Computed values

Formula; Space group; Method; Result
LaYRh4Si4; Cmmm; hybrid DFT (HSE06); density of states within about 0.4 eV of the Fermi energy 0.324 states/eV per atom
ZrVPt6; P4/mmm; DFT (r2SCAN); "density of states within about 0.4 eV of the Fermi energy 0.583 states/eV per atom; spin polarisation near the Fermi level 42.28 %; largest atomic spin magnetic moment 1.792 μB"